Relaxed structures from a DFT study of N on O's site near the interface of SiO2 on the polar faces of GaN

They can include metastable forms and reference structures, such as a clean host or a free molecule. Learned potentials proposed many of the starting structures, and made any amorphous part.

A periodic cell (Ga79H6N76O72Si33, charge +3), relaxed in r2SCAN:
266
Lattice="11.4786 0 0 -0.4415 11.4701 0 0.483 -0.349 25.1699" pbc="T T T"
N 2.295 8.848 0.423
N 8.45 7.202 0.51
N 4.586 11.113 0.596
N 9.373 4.184 0.693
N 6.242 4.886 0.734
N 3.217 5.734 0.708
N 0.109 6.481 0.7
N 5.401 8.012 0.675
N 1.882 0.462 0.834
N 1.002 3.47 0.839
N 10.701 9.562 0.818
N 7.714 10.354 0.84
N 10.308 1.187 0.895
N 7.189 1.928 0.884
N 4.098 2.721 0.945
Ga 1.869 7.064 1.244
Ga 10.244 7.734 1.237
Ga 4.062 9.346 1.201
Ga 3.709 0.882 1.333
Ga 11.114 4.743 1.343
Ga 8.009 5.435 1.256
Ga 7.189 8.549 1.31
Ga 1.02 10.091 1.3
Ga 6.753 0.114 1.369
Ga 8.972 2.433 1.417
Ga 2.753 3.998 1.422
Ga 4.989 6.209 1.359
Ga 0.556 1.705 1.481
Ga 5.869 3.188 1.502
Ga 9.447 10.89 1.479
N 1.892 7.047 3.238
N 10.245 7.775 3.237
N 4.084 9.317 3.21
N 6.745 0.12 3.334
N 3.672 0.89 3.32
N 11.142 4.725 3.31
N 8.053 5.495 3.251
N 4.98 6.257 3.305
N 7.182 8.535 3.272
N 1.016 10.07 3.27
N 0.578 1.678 3.409
N 8.946 2.438 3.377
N 5.861 3.191 3.422
N 2.761 3.978 3.36
N 9.412 10.844 3.409
Ga 3.21 5.771 3.937
Ga 0.117 6.522 3.892
Ga 8.503 7.26 3.926
Ga 5.409 8.05 3.913
Ga 2.344 8.814 3.919
Ga 10.74 9.537 3.935
Ga 4.539 11.076 3.947
Ga 1.908 0.374 3.953
Ga 10.285 1.167 4.011
Ga 7.186 1.897 3.994
Ga 4.079 2.675 3.989
Ga 0.994 3.473 3.985
Ga 9.373 4.238 3.951
Ga 6.31 4.994 3.968
Ga 7.631 10.312 3.958
N 1.889 0.38 5.912
N 7.168 1.915 5.933
N 4.07 2.693 5.944
N 0.991 3.464 5.921
N 9.368 4.246 5.905
N 6.298 5.003 5.918
N 3.222 5.766 5.89
N 0.124 6.523 5.872
N 8.5 7.278 5.894
N 5.418 8.052 5.889
N 2.344 8.829 5.887
N 10.743 9.557 5.894
N 7.628 10.323 5.916
N 4.539 11.089 5.915
N 10.281 1.164 5.96
Ga 8.931 2.455 6.528
Ga 5.852 3.217 6.545
Ga 2.743 3.998 6.548
Ga 11.141 4.737 6.526
Ga 1.899 7.044 6.503
Ga 10.264 7.792 6.529
Ga 9.405 10.821 6.536
Ga 6.747 0.13 6.56
Ga 3.644 0.892 6.55
Ga 0.588 1.674 6.559
Ga 8.046 5.511 6.582
Ga 4.977 6.276 6.565
Ga 7.178 8.55 6.564
Ga 4.103 9.314 6.57
Ga 1.008 10.082 6.573
N 1.929 7.05 8.44
N 6.761 0.136 8.517
N 3.641 0.896 8.503
N 0.605 1.668 8.515
N 8.918 2.453 8.455
N 5.842 3.225 8.491
N 2.713 4.012 8.492
N 11.141 4.717 8.475
N 8.031 5.506 8.545
N 4.987 6.273 8.532
N 10.263 7.794 8.486
N 7.193 8.554 8.529
N 4.122 9.315 8.547
N 9.431 10.807 8.485
N 1.014 10.088 8.555
Ga 10.267 1.169 9.01
Ga 0.161 6.519 9.005
Ga 7.165 1.942 9.129
Ga 4.05 2.722 9.051
Ga 9.373 4.214 9.128
Ga 4.548 11.127 9.133
Ga 1.905 0.396 9.227
Ga 0.974 3.453 9.191
Ga 6.265 4.978 9.229
Ga 3.217 5.768 9.171
Ga 8.511 7.28 9.191
Ga 5.457 8.03 9.211
Ga 2.339 8.8 9.157
Ga 10.742 9.54 9.204
Ga 7.672 10.339 9.164
N 10.226 1.19 10.883
N 3.98 2.766 10.931
N 0.231 6.529 10.878
N 7.124 1.96 11.076
N 9.359 4.207 11.063
N 3.23 5.769 11.104
N 2.375 8.812 11.125
N 7.736 10.369 11.109
N 4.541 11.156 11.116
N 0.895 3.432 11.212
N 6.214 4.953 11.235
N 8.509 7.267 11.161
N 5.482 8.058 11.229
N 10.776 9.487 11.237
N 1.925 0.409 11.279
Ga 4.136 9.357 11.533
Ga 11.1 4.845 11.621
Ga 6.801 0.167 11.713
Ga 3.742 1.053 11.727
Ga 0.422 1.574 11.723
Ga 8.918 2.419 11.673
Ga 5.714 3.121 11.713
Ga 10.338 7.598 11.686
Ga 9.53 10.918 11.674
Ga 2.715 3.996 11.787
Ga 8.012 5.453 11.76
Ga 1.899 7.006 11.769
Ga 4.93 6.275 11.944
Ga 7.275 8.617 11.877
Ga 1.064 10.051 11.906
O 10.625 6.052 13.061
O 11.007 0.363 13.163
O 4.858 2.031 13.181
H 2.737 3.953 13.311
H 1.738 6.923 13.306
O 8.959 1.983 13.428
O 6.725 -0.129 13.464
O 8.165 5.32 13.543
O 7.438 8.935 13.664
O 1.299 9.783 13.691
O 4.853 6.391 13.773
Si 9.582 5.583 14.248
Si 9.871 0.942 14.252
Si 7.158 10.359 14.385
O 8.584 11.1 14.728
Si 4.911 2.401 14.786
O 3.14 8.062 14.8
N 3.724 10.303 14.797
O 6.067 3.546 14.896
O 10.096 4.237 14.947
Si 2.243 9.431 14.918
Si 3.986 6.641 15.104
O 3.48 2.927 15.306
O 2.839 5.498 15.266
O 9.615 6.828 15.277
O 10.616 1.69 15.467
O 5.244 1.074 15.657
O 0.958 3.563 15.65
O 6.212 10.221 15.727
Si 10.88 3.227 15.935
Si 2.473 4.046 15.914
O 7.389 5.786 16.028
Si 4.802 10.963 15.998
Si 6.775 4.269 16.181
O 1.516 9.506 16.324
O 4.799 6.82 16.514
Si 8.52 6.911 16.455
O 7.872 3.234 16.742
O 8.166 8.484 16.679
O 10.482 9.825 16.853
O 5.582 4.451 17.268
O 10.338 3.365 17.467
O 2.613 4.16 17.487
Si 0.455 9.544 17.539
Si 9.007 9.614 17.506
O 4.27 10.719 17.491
O 8.103 10.946 17.686
Si 5.275 5.945 17.846
O 9.13 6.434 17.874
Si 8.821 3.181 18.071
O 0.507 8.115 18.308
O 0.896 10.75 18.536
O 6.613 6.421 18.665
O 8.612 1.791 18.847
Si 2.756 4.874 18.913
O 4.056 5.852 18.892
Si 4.893 -0.21 19.025
Si 8.022 0.299 19.004
O 9.381 9.173 19.026
O 6.425 0.276 19.128
O 8.339 4.34 19.105
Si 8.14 5.95 19.07
O 3.979 1.114 19.235
O 1.463 5.78 19.244
Si 0.984 7.277 19.617
O 2.955 3.637 19.91
O 4.051 10.028 20.02
Si 1.185 -0.147 20.056
O 1.623 1.404 20.222
Si 3.113 2.073 20.231
O 2.251 8.055 20.252
Si 9.429 10.083 20.377
O 8.14 11.051 20.351
O 8.593 6.606 20.467
O 10.696 11.078 20.502
O 11.23 7.117 20.672
Si 2.87 9.379 20.94
O 1.71 10.5 21.057
Si 9.765 7.349 21.304
O 9.471 8.932 21.497
O 3.922 2.141 21.631
O 5.423 0.056 22.306
O 3.249 8.952 22.475
Si 4.807 1.465 22.766
O 9.67 6.739 22.834
O 5.717 8.947 23.391
O 6.006 2.261 23.538
O 4.919 4.45 23.491
O 11.073 4.553 23.531
O 1.128 7.624 23.485
O 9.749 2.205 23.628
O 8.374 4.416 23.617
O 2.32 5.01 23.558
O 1.118 1.191 23.723
O 6.969 6.535 23.651
O 7.781 -0.252 23.81
O 4.281 6.883 23.775
O 8.291 8.619 23.835
Si 2.274 8.695 23.763
O 9.909 10.633 23.822
Ga 5.598 10.681 23.778
O 3.709 0.966 23.914
Ga 6.62 4.045 23.944
Ga 0.754 5.881 23.894
Si 8.526 7.034 23.933
O 1.595 10.178 23.874
Si 9.793 3.75 24.031
Ga 10.851 0.879 24.076
Si 3.765 5.365 24.079
Si 5.733 7.545 24.068
Si 2.296 0.258 24.236
Si 8.441 10.155 24.233
H 7.661 1.541 25.027
H 1.492 3.071 24.984
H 11.129 9.335 24.971
H 4.657 2.399 25.1

A periodic cell (Ga79H6N76O72Si33, charge +1, net moment 2 μB), relaxed in r2SCAN:
266
Lattice="11.4786 0 0 -0.4415 11.4701 0 0.483 -0.349 25.1699" pbc="T T T"
N 2.31 8.845 0.428
N 8.466 7.199 0.499
N 4.604 11.117 0.591
N 9.394 4.181 0.694
N 6.259 4.881 0.737
N 3.233 5.732 0.712
N 0.128 6.477 0.716
N 5.418 8.014 0.677
N 1.9 0.461 0.841
N 1.023 3.468 0.846
N 10.72 9.562 0.82
N 7.732 10.356 0.834
N 10.327 1.185 0.898
N 7.212 1.926 0.884
N 4.125 2.723 0.96
Ga 10.263 7.733 1.243
Ga 4.082 9.351 1.203
Ga 3.731 0.883 1.337
Ga 8.026 5.429 1.257
Ga 1.892 7.061 1.256
Ga 7.208 8.549 1.31
Ga 1.041 10.088 1.308
Ga 6.77 0.115 1.371
Ga 8.991 2.429 1.427
Ga 2.777 3.995 1.431
Ga 11.134 4.737 1.358
Ga 5.01 6.203 1.359
Ga 0.575 1.702 1.491
Ga 5.897 3.185 1.514
Ga 9.465 10.888 1.484
N 1.917 7.044 3.243
N 10.27 7.773 3.239
N 4.11 9.315 3.208
N 6.775 0.12 3.334
N 3.698 0.888 3.321
N 11.166 4.72 3.322
N 8.08 5.491 3.25
N 5.007 6.252 3.304
N 7.211 8.533 3.266
N 1.04 10.068 3.275
N 0.602 1.676 3.415
N 8.973 2.434 3.382
N 5.894 3.187 3.43
N 2.787 3.976 3.368
N 9.437 10.844 3.411
Ga 3.238 5.772 3.935
Ga 0.141 6.522 3.891
Ga 8.524 7.256 3.924
Ga 5.436 8.047 3.903
Ga 2.37 8.813 3.915
Ga 10.76 9.538 3.933
Ga 4.568 11.077 3.94
Ga 1.933 0.376 3.951
Ga 10.308 1.167 4.014
Ga 7.215 1.895 4.003
Ga 4.11 2.675 3.984
Ga 1.02 3.47 3.988
Ga 9.392 4.234 3.956
Ga 6.338 4.993 3.968
Ga 7.655 10.311 3.958
N 1.926 0.379 5.915
N 7.212 1.907 5.945
N 4.118 2.685 5.938
N 1.028 3.456 5.931
N 9.398 4.23 5.916
N 6.338 4.994 5.922
N 3.261 5.764 5.892
N 0.159 6.52 5.877
N 8.531 7.265 5.894
N 5.459 8.043 5.877
N 2.38 8.82 5.886
N 10.772 9.552 5.896
N 7.666 10.315 5.918
N 4.581 11.083 5.904
N 10.318 1.157 5.969
Ga 3.695 0.883 6.531
Ga 8.974 2.437 6.546
Ga 5.898 3.207 6.546
Ga 2.796 3.984 6.518
Ga 11.172 4.728 6.506
Ga 1.939 7.035 6.497
Ga 10.292 7.784 6.514
Ga 4.151 9.306 6.546
Ga 1.045 10.073 6.544
Ga 9.439 10.817 6.536
Ga 6.787 0.119 6.561
Ga 0.621 1.663 6.555
Ga 8.085 5.498 6.586
Ga 5.026 6.271 6.553
Ga 7.215 8.54 6.56
N 6.807 0.123 8.517
N 3.701 0.885 8.485
N 0.643 1.667 8.542
N 8.976 2.426 8.49
N 5.897 3.215 8.501
N 2.783 3.996 8.466
N 11.17 4.718 8.463
N 5.044 6.269 8.525
N 1.969 7.041 8.461
N 10.289 7.786 8.48
N 7.23 8.544 8.528
N 4.175 9.304 8.51
N 1.052 10.085 8.536
N 9.469 10.808 8.496
N 8.079 5.487 8.563
Ga 4.108 2.703 9.047
Ga 0.173 6.517 8.961
Ga 10.306 1.145 9.055
Ga 7.206 1.924 9.137
Ga 1.035 3.49 9.11
Ga 9.412 4.195 9.138
Ga 3.292 5.743 9.11
Ga 2.413 8.833 9.106
Ga 4.594 11.095 9.143
Ga 1.975 0.386 9.156
Ga 6.308 4.973 9.233
Ga 8.533 7.272 9.187
Ga 5.486 8.037 9.235
Ga 10.771 9.535 9.168
Ga 7.705 10.324 9.164
N 4.038 2.745 10.933
N 0.244 6.511 10.874
N 10.335 1.14 10.981
N 7.191 1.939 11.093
N 0.987 3.493 11.129
N 9.417 4.166 11.091
N 3.29 5.753 11.096
N 2.422 8.832 11.102
N 7.78 10.345 11.11
N 4.591 11.131 11.076
N 8.553 7.243 11.178
N 5.528 8.034 11.206
N 10.816 9.462 11.193
N 1.997 0.4 11.281
N 6.254 4.941 11.26
Ga 1.975 7.034 11.347
Ga 0.587 1.667 11.454
Ga 11.145 4.82 11.624
Ga 6.831 0.131 11.692
Ga 3.851 1.014 11.737
Ga 8.979 2.37 11.717
Ga 5.776 3.1 11.719
Ga 10.364 7.603 11.655
Ga 9.55 10.848 11.743
Ga 2.794 3.977 11.777
Ga 8.06 5.422 11.761
Ga 1.097 10.037 11.764
Ga 7.286 8.598 11.874
Ga 4.217 9.363 11.899
Ga 4.99 6.299 11.953
O 10.749 6.005 13.101
O 4.902 2.01 13.189
H 2.75 3.93 13.298
O 10.753 -0.175 13.414
O 8.959 1.797 13.434
O 6.185 11.258 13.431
O 8.257 5.27 13.544
O 7.424 8.91 13.678
O 1.075 9.681 13.725
O 4.715 6.369 13.773
H 0.247 10.141 14.017
Si 9.671 5.522 14.252
Si 9.731 0.724 14.356
Si 6.977 10.282 14.428
Si 4.958 2.387 14.791
O 6.04 3.616 14.825
O 2.868 7.937 14.774
N 3.396 10.628 14.849
O 10.161 4.154 14.934
Si 2.234 9.393 14.984
O 8.278 11.097 15.007
Si 3.813 6.603 15.083
O 3.499 2.851 15.313
O 2.727 5.394 15.265
O 9.645 6.763 15.294
O 10.562 1.553 15.478
O 5.896 10.081 15.65
O 5.429 1.161 15.732
O 0.962 3.356 15.697
Si 10.861 3.087 15.93
Si 2.454 3.93 15.924
O 7.313 5.853 15.967
Si 4.645 11.059 15.973
Si 6.733 4.323 16.116
O 1.379 9.566 16.305
Si 8.485 6.919 16.405
O 4.63 6.796 16.504
O 8.137 8.496 16.607
O 7.851 3.307 16.674
O 10.392 9.913 16.85
O 5.542 4.46 17.213
O 10.29 3.275 17.453
O 2.603 4.07 17.501
Si 8.902 9.649 17.47
O 4.123 10.82 17.479
Si 0.355 9.602 17.554
O 7.93 10.92 17.69
Si 5.183 5.932 17.812
O 9.049 6.447 17.844
Si 8.752 3.175 18.027
O 0.419 8.16 18.29
O 6.529 6.417 18.626
O 0.816 10.799 18.55
O 8.478 1.791 18.795
Si 2.678 4.841 18.904
O 3.999 5.791 18.895
Si 4.765 -0.167 19.021
Si 7.892 0.3 19
Si 8.059 5.952 19.033
O 9.294 9.199 18.985
O 8.288 4.342 19.063
O 1.385 5.788 19.132
O 6.303 0.29 19.16
O 3.87 1.164 19.255
Si 0.912 7.274 19.567
O 2.798 3.649 19.968
O 3.918 10.048 19.983
Si 1.104 -0.152 20.098
O 2.196 8.017 20.203
O 1.571 1.378 20.344
Si 3.044 2.094 20.308
O 8.047 11.06 20.335
O 8.518 6.606 20.428
Si 9.337 10.092 20.351
O 10.595 11.098 20.486
O 11.157 7.103 20.616
Si 2.788 9.344 20.924
O 1.576 10.407 21.063
Si 9.698 7.338 21.27
O 9.402 8.924 21.449
O 3.935 2.182 21.65
O 5.338 0.03 22.312
O 3.217 8.892 22.427
Si 4.827 1.473 22.784
O 9.625 6.728 22.789
O 5.715 8.953 23.392
O 6.051 2.231 23.541
O 4.926 4.463 23.496
O 11.064 4.589 23.527
O 1.112 7.639 23.509
O 9.789 2.217 23.61
O 8.371 4.404 23.63
O 2.332 5.028 23.556
O 6.965 6.549 23.645
O 1.128 1.173 23.718
O 7.796 -0.261 23.785
O 4.271 6.904 23.794
O 8.315 8.62 23.829
Si 2.293 8.683 23.767
O 9.921 10.635 23.81
Ga 5.606 10.697 23.756
O 3.705 1.038 23.942
Ga 0.769 5.886 23.922
Si 8.521 7.032 23.93
O 1.669 10.191 23.866
Si 9.801 3.758 24.037
Ga 6.61 3.994 23.952
Ga 10.864 0.878 24.091
Si 3.782 5.372 24.083
Si 5.732 7.553 24.075
Si 2.324 0.271 24.25
Si 8.453 10.157 24.231
H 7.67 1.546 25.028
H 1.516 3.068 24.992
H 11.148 9.332 24.972
H 4.685 2.4 25.114

A periodic cell (Ga79H6N76O72Si33, net moment 1 μB), relaxed in r2SCAN:
266
Lattice="11.4786 0 0 -0.4415 11.4701 0 0.483 -0.349 25.1699" pbc="T T T"
N 2.298 8.842 0.431
N 8.452 7.197 0.495
N 4.584 11.106 0.605
N 9.373 4.175 0.694
N 6.241 4.87 0.745
N 3.217 5.724 0.712
N 0.113 6.474 0.709
N 5.402 8 0.683
N 1.88 0.453 0.843
N 1.002 3.458 0.845
N 10.701 9.555 0.822
N 7.708 10.347 0.842
N 10.303 1.181 0.907
N 7.186 1.914 0.9
N 4.102 2.709 0.967
Ga 10.245 7.725 1.248
Ga 4.065 9.338 1.22
Ga 8.007 5.426 1.262
Ga 1.875 7.054 1.263
Ga 7.189 8.538 1.324
Ga 1.022 10.079 1.315
Ga 6.746 0.103 1.395
Ga 3.708 0.871 1.357
Ga 8.965 2.424 1.439
Ga 2.755 3.985 1.434
Ga 11.115 4.731 1.357
Ga 4.99 6.193 1.373
Ga 0.555 1.692 1.5
Ga 5.87 3.174 1.53
Ga 9.443 10.879 1.492
N 1.888 7.026 3.246
N 10.238 7.754 3.236
N 4.082 9.299 3.222
N 3.668 0.867 3.335
N 11.134 4.703 3.313
N 8.045 5.475 3.252
N 4.976 6.236 3.315
N 7.176 8.517 3.28
N 1.012 10.049 3.278
N 6.736 0.099 3.353
N 0.572 1.655 3.418
N 8.934 2.417 3.39
N 5.855 3.168 3.444
N 2.756 3.955 3.366
N 9.402 10.824 3.415
Ga 3.204 5.747 3.948
Ga 0.108 6.502 3.9
Ga 8.494 7.239 3.933
Ga 5.399 8.029 3.931
Ga 2.34 8.794 3.934
Ga 10.729 9.518 3.94
Ga 1.901 0.354 3.971
Ga 10.275 1.149 4.021
Ga 7.175 1.875 4.022
Ga 4.069 2.654 4.01
Ga 0.988 3.453 3.994
Ga 9.362 4.22 3.961
Ga 6.303 4.974 3.983
Ga 7.62 10.295 3.979
Ga 4.53 11.057 3.973
N 1.885 0.347 5.922
N 0.984 3.431 5.923
N 9.355 4.212 5.911
N 6.29 4.965 5.932
N 3.217 5.723 5.893
N 0.115 6.489 5.871
N 8.491 7.241 5.896
N 5.408 8.018 5.91
N 2.347 8.792 5.896
N 10.732 9.521 5.889
N 7.615 10.293 5.939
N 4.529 11.056 5.94
N 10.27 1.13 5.962
N 7.155 1.873 5.964
N 4.061 2.652 5.961
Ga 8.927 2.417 6.536
Ga 11.134 4.698 6.527
Ga 1.896 7 6.502
Ga 10.258 7.755 6.533
Ga 9.405 10.786 6.54
Ga 6.729 0.087 6.603
Ga 3.636 0.853 6.585
Ga 0.579 1.639 6.564
Ga 5.838 3.18 6.565
Ga 2.736 3.955 6.56
Ga 8.039 5.474 6.593
Ga 4.967 6.232 6.576
Ga 7.177 8.508 6.568
Ga 4.101 9.284 6.602
Ga 1.002 10.041 6.57
N 1.924 6.987 8.429
N 3.623 0.851 8.544
N 0.583 1.63 8.504
N 8.906 2.412 8.463
N 5.819 3.177 8.517
N 2.705 3.954 8.502
N 11.124 4.672 8.469
N 4.972 6.215 8.541
N 10.248 7.746 8.485
N 7.191 8.502 8.534
N 1.004 10.029 8.524
N 9.426 10.767 8.487
N 6.729 0.08 8.584
N 8.013 5.461 8.56
N 4.122 9.286 8.597
Ga 10.257 1.13 9.018
Ga 0.15 6.474 8.994
Ga 7.154 1.909 9.121
Ga 4.02 2.658 9.083
Ga 9.359 4.178 9.127
Ga 2.311 8.742 9.134
Ga 0.957 3.409 9.179
Ga 3.198 5.712 9.192
Ga 8.505 7.231 9.204
Ga 5.458 7.965 9.2
Ga 10.743 9.494 9.201
Ga 7.68 10.277 9.152
Ga 4.493 11.11 9.244
Ga 1.867 0.339 9.272
Ga 6.249 4.931 9.253
N 10.183 1.145 10.896
N 0.217 6.467 10.857
N 4.007 2.914 10.96
N 7.123 1.896 11.075
N 9.338 4.17 11.069
N 3.21 5.695 11.121
N 2.357 8.721 11.079
N 7.796 10.268 11.114
N 1.768 0.303 11.172
N 0.87 3.385 11.198
N 8.5 7.211 11.188
N 5.504 7.935 11.216
N 10.773 9.405 11.226
N 6.216 4.882 11.278
N 4.599 11.018 11.286
Ga 4.123 9.186 11.445
Ga 6.922 0.069 11.582
Ga 0.439 1.507 11.645
Ga 11.089 4.797 11.596
Ga 8.922 2.384 11.663
Ga 5.735 3.038 11.746
Ga 10.347 7.548 11.662
Ga 9.586 10.855 11.681
Ga 8.01 5.401 11.787
Ga 1.87 6.947 11.796
Ga 2.64 3.941 11.856
Ga 7.261 8.545 11.892
Ga 1.085 10.025 11.855
Ga 4.901 6.183 11.974
O 10.636 6.014 13.049
Ga 4.668 0.191 13.124
O 10.904 0.277 13.204
O 4.97 2.08 13.329
H 1.688 6.866 13.307
O 6.615 -0.081 13.412
O 8.915 2.013 13.44
H 2.625 3.918 13.378
O 8.182 5.323 13.586
O 1.356 9.69 13.615
O 7.27 8.985 13.681
O 4.762 6.375 13.796
Si 9.805 0.942 14.247
Si 9.615 5.593 14.249
Si 7.027 10.392 14.433
N 3.554 10.884 14.685
O 8.434 11.158 14.744
Si 2.383 9.606 14.833
Si 5.003 2.585 14.917
O 6.08 3.794 14.88
O 3.21 8.197 14.867
O 10.144 4.274 14.99
Si 3.902 6.754 15.114
O 9.652 6.869 15.253
O 3.542 3.05 15.382
O 2.754 5.597 15.355
O 10.575 1.696 15.458
O 0.985 3.524 15.709
O 6.054 10.352 15.729
O 5.492 1.34 15.822
Si 10.893 3.216 15.945
Si 2.467 4.122 15.959
O 7.363 5.993 16.025
Si 4.682 11.213 15.959
Si 6.802 4.464 16.169
O 1.624 9.71 16.261
Si 8.556 7.05 16.414
O 4.758 6.867 16.534
O 8.254 8.639 16.598
O 7.927 3.433 16.681
O 10.575 9.963 16.816
O 5.642 4.547 17.305
Si 9.096 9.753 17.447
O 4.108 10.886 17.428
O 10.352 3.358 17.486
O 2.608 4.193 17.543
Si 0.573 9.67 17.464
O 8.19 11.083 17.627
Si 5.26 6.035 17.854
O 9.121 6.576 17.853
Si 8.809 3.286 18.041
O 0.582 8.22 18.224
O 0.962 10.837 18.541
O 6.598 6.538 18.671
O 8.482 1.911 18.806
Si 8.007 0.375 18.932
Si 2.754 4.941 18.948
O 4.062 5.906 18.926
Si 4.847 -0.134 18.969
O 6.416 0.236 19.02
Si 8.131 6.071 19.041
O 9.421 9.285 18.971
O 8.365 4.462 19.073
O 1.457 5.864 19.233
O 4.026 1.235 19.265
Si 0.987 7.379 19.559
O 2.948 3.727 19.979
O 4.009 10.102 19.966
Si 1.216 -0.075 20.06
O 2.247 8.132 20.224
O 1.663 1.47 20.252
Si 3.148 2.158 20.283
Si 9.44 10.182 20.331
O 8.154 11.155 20.283
O 8.579 6.717 20.44
O 10.711 11.171 20.471
O 11.206 7.244 20.591
Si 2.871 9.442 20.937
O 1.703 10.554 21.08
Si 9.758 7.446 21.279
O 9.455 9.032 21.455
O 3.966 2.205 21.672
O 5.352 0.032 22.323
O 3.253 8.959 22.45
Si 4.831 1.468 22.802
O 9.662 6.792 22.787
O 5.721 8.951 23.408
O 4.927 4.469 23.495
O 11.047 4.601 23.529
O 1.148 7.627 23.479
O 6.044 2.226 23.578
O 9.783 2.224 23.604
O 8.362 4.413 23.624
O 2.328 5.016 23.555
O 6.97 6.556 23.64
O 1.115 1.173 23.725
O 7.782 -0.253 23.797
O 4.264 6.903 23.791
O 8.308 8.631 23.822
Si 2.302 8.692 23.764
O 9.906 10.643 23.828
Ga 5.594 10.692 23.779
O 3.693 1.015 23.938
Ga 0.769 5.887 23.92
Si 8.527 7.045 23.921
O 1.632 10.181 23.872
Si 9.789 3.762 24.039
Ga 6.604 3.993 23.967
Ga 10.85 0.885 24.104
Si 3.775 5.369 24.084
Si 5.729 7.547 24.081
Si 8.437 10.162 24.241
Si 2.305 0.262 24.252
H 7.636 1.531 25.044
H 1.497 3.052 24.991
H 11.13 9.33 24.976
H 4.669 2.381 25.122
